Simulation summary

According to HISS, rutile titanium(IV) oxide [P4₂/mnm, No. 136] has a calculated band gap of 4.2 eV. Experiment gives it a band gap of 3.1 eV (rutile, bulk). According to r2SCAN meta-GGA, NiAl2 [I4/mcm] has a lattice constant a of 5.811 Å, a lattice constant c of 4.824 Å, a density of 4.594 g/cm³ and a mean distance to the nearest neighbour of 2.451 Å. According to PBEsol+DMFT, Cu3Au-type VIr₃ has a largest lasting moment of a d shell in the paramagnet of 0.151 μB, a largest instantaneous moment of a d shell of 1.816 μB and a mass enhancement of the quasiparticles of 1.092. According to DFT (PBEsol), B-Ta2O5 [C2/c] has a formation energy of -2.9 eV per atom. Measurements on Ta2O5 (phase not stated) find a formation enthalpy of -2040 kJ/mol (298 K). According to TASK, CdHg2Zn3S6 [P3m1] has a calculated smallest direct gap of 1.421 eV. According to MS1, Cs4AgAuPAs [Cm] has a hole mass (harmonic mean over directions) of 1.143 m_e and an energy of mixing from Cs4Ag2PAs and Cs4Au2PAs in the Amm2 structure of 0.141 meV/atom. At the r2SCAN+SOC level, rhombohedral Au₂SiSb [R-3m, No. 166] (remark: doubtful: it includes the strain energy of another functional's geometry) shows a formation energy of 0.1 eV per atom. At the SevenNet-0+D3(BJ) (machine-learned potential) level, rhombohedral molybdenum(IV) oxide (MoO₂) [R3m, No. 160] shows a lowest optical phonon at the zone centre (negative if imaginary) of 386.5 cm⁻¹. At the r2SCAN+SOC level, tetragonal RuPb₂ [I4/mcm, No. 140] (at 6 GPa) shows a density of states within about 0.2 eV of the Fermi level of 0.765 states/eV per atom. According to DFT (PBEsol), tetragonal NbNi₂Zn₃ [P4/mmm, No. 123] has a resistivity times mean free path, ρλ (along c) of 14.24 10⁻¹⁶ Ω m². According to PET-OMAD-S (machine-learned potential), rhombohedral Ga₇P₂As₄Sb [R3m, No. 160] (remark: without LO-TO splitting) has a highest zone-center phonon frequency of 352 cm⁻¹. At the AM05 level, tetragonal Pd₇Pb [I4/mmm, No. 139] shows a volume of 15 Å³ per atom. At the HSE06 hybrid DFT level, tetragonal ZnTaN₂ [P4/mmm, No. 123] (on the lattice of MgTaN2) shows a calculated band gap of 0.0 eV. According to PET-OMat-S (machine-learned potential), AlBNP [Pmc21] has a volume of 12 Å³ per atom. According to r2SCAN meta-GGA, tetragonal GaAl₆BN₈ [P-4m2, No. 115] has a volume of 10 Å³ per atom. According to MS-PBEl, hexagonal NiCu₂Sn₂ [P-6m2, No. 187] (+2.4% shear strain between [1-100] and [0001]) has a density of states within about 0.2 eV of the Fermi level of 0.254 states/eV per atom. According to DFT (PBEsol), tetragonal SnGeS₄ [I-4, No. 82] has a hole mass (harmonic mean over directions) of 0.568 m_e, a shear modulus (Hill average) of 9.98 GPa, a Young's modulus (Hill average) of 24.93 GPa, an elastic constant C11 of 30.82 GPa and an elastic constant C12 of 0.14 GPa. At the HSE06+D3(BJ) level, rhombohedral carbon dioxide (CO₂) [R-3c, No. 167] (at 3 GPa) shows a calculated smallest direct gap of 8.842 eV. According to GLLB-SC, trigonal Ge₂Si [P3m1, No. 156] (-1.5% biaxial strain in the (0001) plane) has a calculated band gap of 0.7 eV. According to r2SCAN meta-GGA, In2ICl [C2/m] has a density of states within about 0.4 eV of the Fermi level of 0.056 states/eV per atom. According to r2SCAN0, Ga4PAs2Sb [P-42m] has a calculated band gap of 1.7 eV. According to PET-OMat-S (machine-learned potential), trigonal BaCaZn₂Ge₂ [P-3m1, No. 164] has a formation energy of -0.5 eV per atom. At the HSE06 hybrid DFT level, trigonal La₂AgIn₃ [P3m1, No. 156] (at 1.5 GPa) (remark: without LO-TO splitting) shows a highest zone-center phonon frequency of 163 cm⁻¹. According to HSE06 hybrid DFT, Hf6PtAl2 [P-62m] (-3% biaxial strain in the (11-20) plane, other dimensions held) has a density of states within about 0.2 eV of the Fermi level of 0.543 states/eV per atom, an energy relative to the unstrained cell of 36.10 meV/atom and a mean in-plane stress, positive in tension of -10.23 GPa.